Simulation summary

Formula & System & Functional & Remark & Initial-state Ga 1s binding-energy shift (relative to its element's mean in the defect-free film) [eV] & Initial-state Ga 1s binding-energy shift (relative to the same atom without the defect) [eV] \\
\hline
amorphous In-Ga-Zn oxide (In:Ga:Zn = 2:3:1) & Ga atom (bonded to 5 O; 3.89 Å from the defect) at interstitial H (charge +1; as a hydroxyl; nearest metals Ga at 2.4 Å, Ga at 2.6 Å, In at 2.7 Å, Ga at 2.8 Å and Ga at 3.0 Å) & r²SCAN & not checked against measurements; a learned potential made the glass; without the cell's charged background, about 0.2 eV higher per unit of positive charge; with the core hole its sign may differ & -0.29 & -0.04 \\
non-crystalline Ga2O3 & Ga atom (bonded to 4 O; 2.99 Å from the defect) at interstitial H (charge -1; as H on metal; nearest metals Ga at 1.6 Å, Ga at 2.5 Å, Ga at 3.0 Å, Ga at 3.2 Å and Ga at 3.3 Å) & r²SCAN & not checked against measurements; a learned potential made the glass; usually not the lowest form at this charge; includes a lasting rearrangement of the glass; without the cell's charged background, about 0.2 eV higher per unit of positive charge; with the core hole its sign may differ & 0.10 & -0.03 \\
amorphous InGaZnO4 cooled from the melt at 3 K/ps & Ga atom (bonded to 4 O; to 5 O without the defect; 2.27 Å from the defect) at an O vacancy with one H 3.4 Å away (charge -1; as H on metal; the missing O was bonded to 2 Ga and 2 Zn; the metals nearest to the vacant site are Zn at 1.3 Å, Zn at 1.6 Å, Ga at 2.3 Å, In at 2.8 Å and Ga at 3.2 Å) & r²SCAN & not checked against measurements; a learned potential made the glass; it may ionize in a larger cell; metals trap two of the electrons, and in HSE06 such forms are almost never as stable as charge +1; without the cell's charged background, about 0.2 eV higher per unit of positive charge; with the core hole its sign may differ & 0.15 & 0.18 \\
a-GaZnO (Ga:Zn = 1:5) & Ga atom (bonded to 4 O; 3.10 Å from the defect) at interstitial H (charge +1; as a hydroxyl; nearest metals Zn at 2.4 Å, Zn at 2.6 Å, Zn at 3.1 Å, Ga at 3.1 Å and Zn at 3.1 Å) & r²SCAN & not checked against measurements; a learned potential made the glass; without the cell's charged background, about 0.2 eV higher per unit of positive charge; with the core hole its sign may differ & 0.07 & 0.15 \\
amorphous Ga-Zn oxide (Ga:Zn = 5:1) & Ga atom (bonded to 5 O; 3.34 Å from the defect) at interstitial H (charge +1; as a hydroxyl; nearest metals Ga at 2.4 Å, Ga at 2.5 Å, Ga at 2.9 Å, Ga at 3.0 Å and Ga at 3.0 Å) & r²SCAN & not checked against measurements; a learned potential made the glass; without the cell's charged background, about 0.2 eV higher per unit of positive charge; with the core hole its sign may differ & -0.14 & 0.24 \\
amorphous phase of In-Ga-Zn-O with 1:4:1 cation stoichiometry & Ga atom (neighbours O at 1.81, 1.85 and 1.86 Å; H at 1.62 Å; nearest metal Ga at 2.95 Å; 1.62 Å from the defect) at an O vacancy holding two H (charge 0; as two H on metals; the missing O was bonded to 3 Ga and 1 Zn; nearest metals Ga at 1.7 Å, Ga at 2.0 Å, Ga at 2.4 Å, Zn at 2.7 Å and Ga at 3.5 Å) & r²SCAN & not checked against measurements; a learned potential made the glass; with the core hole its sign may differ & 0.20 & 0.28 \\
a-GaZnO (Ga:Zn = 2:1) & Ga atom (bonded to 5 O; to 4 O without the defect; 1.87 Å from the defect) at an O vacancy (charge +2; the missing O was bonded to 3 Ga; nearest metals Ga at 1.9 Å, Ga at 1.9 Å, Ga at 2.1 Å, Ga at 3.2 Å and Zn at 3.5 Å) & r²SCAN & not checked against measurements; a learned potential made the glass; includes a lasting rearrangement of the glass; without the cell's charged background, about 0.2 eV higher per unit of positive charge; with the core hole its sign may differ & 0.20 & -0.22 \\
amorphous phase of In-Ga-Zn-O with 2:1:2 cation stoichiometry & Ga atom (bonded to 4 O; 3.75 Å from the defect) at an O vacancy holding one H (charge -1; as H on metal; the missing O was bonded to 1 In, 1 Ga and 1 Zn; nearest metals Ga at 1.5 Å, Zn at 1.9 Å, In at 2.0 Å, Zn at 3.4 Å and Zn at 3.7 Å) & r²SCAN & not checked against measurements; a learned potential made the glass; it may ionize in a larger cell; metals trap two of the electrons, and in HSE06 such forms are almost never as stable as charge +1; without the cell's charged background, about 0.2 eV higher per unit of positive charge; with the core hole its sign may differ & -0.06 & 0.17 \\
amorphous phase of In-Ga-Zn-O with 1:1:2 cation stoichiometry & Ga atom (bonded to 4 O; 2.29 Å from the defect) at interstitial H (charge -1; as a hydroxyl; nearest metals Ga at 2.3 Å, Zn at 2.5 Å, Ga at 2.5 Å, Ga at 2.8 Å and Zn at 3.0 Å) & r²SCAN & not checked against measurements; a learned potential made the glass; metals trap two of the electrons, and in HSE06 such forms are almost never as stable as charge +1; includes a lasting rearrangement of the glass; without the cell's charged background, about 0.2 eV higher per unit of positive charge; with the core hole its sign may differ & 0.00 & -0.36 \\
amorphous In-Ga oxide (In:Ga = 1:5) & Ga atom (bonded to 5 O; 3.88 Å from the defect) (the lower in shift of 2 such) at an O vacancy (charge 0; the missing O was bonded to 3 Ga; nearest metals Ga at 1.4 Å, Ga at 1.6 Å, Ga at 2.8 Å, Ga at 3.2 Å and Ga at 3.4 Å) & r²SCAN & not checked against measurements; a learned potential made the glass; with the core hole its sign may differ & -0.01 & -0.09 \\
amorphous In-Ga-Zn oxide (In:Ga:Zn = 3:1:1) & Ga atom (bonded to 4 O; 2.99 Å from the defect) at an O vacancy holding one H (charge +1; as H on metal; the missing O was bonded to 2 In, 1 Ga and 1 Zn; nearest metals Ga at 1.7 Å, In at 2.2 Å, In at 2.3 Å, Zn at 2.7 Å and Ga at 3.2 Å) & r²SCAN & not checked against measurements; a learned potential made the glass; includes a lasting rearrangement of the glass; without the cell's charged background, about 0.2 eV higher per unit of positive charge; with the core hole its sign may differ & 0.14 & -0.05 \\
amorphous phase of In-Ga-Zn-O with 1:2:1 cation stoichiometry & Ga atom (bonded to 4 O; 3.59 Å from the defect) at an O vacancy holding one H (charge +1; as H on metal; the missing O was bonded to 1 In, 1 Ga and 1 Zn; nearest metals Zn at 2.0 Å, Ga at 2.0 Å, In at 2.9 Å, Ga at 3.1 Å and Ga at 3.2 Å) & r²SCAN & not checked against measurements; a learned potential made the glass; without the cell's charged background, about 0.2 eV higher per unit of positive charge; with the core hole its sign may differ & 0.02 & 0.09 \\
amorphous In-Ga oxide (In:Ga = 1:1) & Ga atom (bonded to 5 O; 3.81 Å from the defect) at an O vacancy (charge 0; the missing O was bonded to 3 Ga; nearest metals Ga at 1.4 Å, Ga at 1.9 Å, Ga at 2.3 Å, In at 3.4 Å and Ga at 3.7 Å) & r²SCAN & not checked against measurements; a learned potential made the glass; with the core hole its sign may differ & -0.17 & 0.06 \\
amorphous phase of In-Ga-Zn-O with 1:3:6 cation stoichiometry & Ga atom (bonded to 4 O; 3.75 Å from the defect) at an O vacancy holding one H (charge +1; as H on metal; the missing O was bonded to 4 Zn; nearest metals Zn at 2.0 Å, Zn at 2.0 Å, Zn at 2.9 Å, Zn at 2.9 Å and Zn at 3.3 Å) & r²SCAN & not checked against measurements; a learned potential made the glass; without the cell's charged background, about 0.2 eV higher per unit of positive charge; with the core hole its sign may differ & 0.29 & 0.02 \\
a-InGaO (In:Ga = 1:2) & Ga atom (bonded to 5 O; 3.76 Å from the defect) at interstitial H (charge -1; as a hydroxyl; nearest metals Ga at 2.4 Å, Ga at 2.5 Å, Ga at 2.5 Å, In at 2.9 Å and Ga at 3.2 Å) & r²SCAN & not checked against measurements; a learned potential made the glass; metals trap two of the electrons, and in HSE06 such forms are almost never as stable as charge +1; without the cell's charged background, about 0.2 eV higher per unit of positive charge; with the core hole its sign may differ & -0.17 & -0.04 \\
amorphous In-Ga-Zn oxide (In:Ga:Zn = 3:2:1) & Ga atom (bonded to 5 O; 3.21 Å from the defect) at an O vacancy holding one H (charge -1; as H on metal; the missing O was bonded to 2 In and 2 Ga; nearest metals Ga at 1.6 Å, Ga at 1.7 Å, In at 2.5 Å, In at 2.9 Å and In at 3.5 Å) & r²SCAN & not checked against measurements; a learned potential made the glass; metals trap two of the electrons, and in HSE06 such forms are almost never as stable as charge +1; includes a lasting rearrangement of the glass; without the cell's charged background, about 0.2 eV higher per unit of positive charge; with the core hole its sign may differ & 0.13 & 0.03 \\
amorphous phase of In-Ga-Zn-O with 3:1:2 cation stoichiometry & Ga atom (bonded to 4 O; 3.76 Å from the defect) at an O vacancy holding one H (charge -1; as H on metal; the missing O was bonded to 1 In and 3 Zn; nearest metals Zn at 1.7 Å, Zn at 1.9 Å, In at 2.0 Å, Zn at 2.1 Å and Zn at 3.3 Å) & r²SCAN & not checked against measurements; a learned potential made the glass; it may ionize in a larger cell; metals trap two of the electrons, and in HSE06 such forms are almost never as stable as charge +1; without the cell's charged background, about 0.2 eV higher per unit of positive charge; with the core hole its sign may differ & -0.03 & 0.02 \\
amorphous Ga-Zn oxide (Ga:Zn = 1:1) & Ga atom (bonded to 4 O; 3.78 Å from the defect) at interstitial H (charge +1; as a hydroxyl; nearest metals Ga at 2.4 Å, Ga at 2.4 Å, Zn at 2.5 Å, Zn at 2.6 Å and Zn at 2.9 Å) & r²SCAN & not checked against measurements; a learned potential made the glass; without the cell's charged background, about 0.2 eV higher per unit of positive charge; with the core hole its sign may differ & -0.14 & 0.02 \\
amorphous Ga-Zn oxide (Ga:Zn = 1:2) & Ga atom (bonded to 5 O; to 4 O without the defect; 3.69 Å from the defect) at an O vacancy holding one H (charge +1; as H on metal; the missing O was bonded to 2 Ga and 1 Zn; nearest metals Ga at 2.1 Å, Zn at 2.3 Å, Ga at 2.4 Å, Ga at 3.0 Å and Zn at 3.2 Å) & r²SCAN & not checked against measurements; a learned potential made the glass; includes a lasting rearrangement of the glass; without the cell's charged background, about 0.2 eV higher per unit of positive charge; with the core hole its sign may differ & -0.06 & -0.02 \\
amorphous In-Ga oxide (In:Ga = 2:1) & Ga atom (bonded to 5 O; 3.69 Å from the defect) at an O vacancy (charge +2; the missing O was bonded to 2 In and 1 Ga; nearest metals Ga at 2.0 Å, In at 2.3 Å, In at 2.6 Å, Ga at 2.9 Å and Ga at 3.7 Å) & r²SCAN & not checked against measurements; a learned potential made the glass; without the cell's charged background, about 0.2 eV higher per unit of positive charge; with the core hole its sign may differ & 0.31 & 0.09 \\
amorphous In-Ga-Zn oxide (In:Ga:Zn = 4:1:1) & Ga atom (bonded to 4 O; 3.90 Å from the defect) at an O vacancy (charge +2; the missing O was bonded to 3 In and 2 Zn; nearest metals In at 2.3 Å, Zn at 2.5 Å, In at 2.5 Å, Zn at 2.5 Å and In at 2.6 Å) & r²SCAN & not checked against measurements; a learned potential made the glass; includes a lasting rearrangement of the glass; without the cell's charged background, about 0.2 eV higher per unit of positive charge; with the core hole its sign may differ & 0.00 & -0.04 \\